Simulation summary

Q: What does HSE06 ΔSCF on r2SCAN geometries give for the (Cd_Ga–V_P) defect complex in zinc-blende gallium phosphide [F-43m] (charge 0, atom: Ga with 3 P at 2.36 to 2.37 Å and 1 Cd at 3.12 Å, 2.3 Å from the defect) (remark: such values missed their lab check, which had only other elements; one k-point can split like atoms by about 0.3 eV)?
A: The core-level Ga 2p binding-energy shift (relative to the perfect crystal) is 0.12 eV.

Task: estimate the HSE06 ΔSCF on r2SCAN geometries result for a Ga atom (with a share of the trapped electrons; neighbours O at 1.94, 1.95, 2.03 and 2.05 Å; nearest metal Ga at 2.47 Å; 2.64 Å from the defect) at interstitial H (charge -1; as a hydroxyl; nearest metals Zn at 2.4 Å, Zn at 2.5 Å, Ga at 2.6 Å, Zn at 2.7 Å and Ga at 2.9 Å) in amorphous Ga-Zn oxide (Ga:Zn = 1:1) (remark: not checked against measurements; a learned potential made the glass; metals trap two of the electrons; without the cell's charged background, about 0.2 eV higher per unit of positive charge).
Answer: core-level Ga 2p binding-energy shift (relative to its element's mean in the defect-free film) -0.49 eV

Q: What does r2SCAN ΔSCF give for a Ga atom (neighbours O at 1.84, 1.87, 1.88 and 1.90 Å; nearest metal Ga at 2.96 Å) in amorphous In-Ga-Zn-O (In:Ga:Zn = 2:3:1) (quenched structure 4, no defects) (remark: not checked against measurements; a learned potential made the glass)?
A: The core-level Ga 2p binding-energy shift (relative to its element's mean in the defect-free film) is 0.38 eV.

Task: estimate the r2SCAN ΔSCF result for a Ga atom (neighbours O at 1.87, 1.88, 1.90 and 1.92 Å; nearest metal Ga at 2.94 Å; 2.16 Å from the defect) at an O vacancy (charge +2; the missing O was bonded to 3 Ga; nearest metals Ga at 1.9 Å, Ga at 2.2 Å, Ga at 2.3 Å, Ga at 3.0 Å and Ga at 3.5 Å) in amorphous gallium-zinc oxide (5:1 Ga:Zn) (remark: not checked against measurements; a learned potential made the glass; without the cell's charged background, about 0.2 eV higher per unit of positive charge).
Answer: core-level Ga 2p binding-energy shift (relative to its element's mean in the defect-free film) 0.56 eV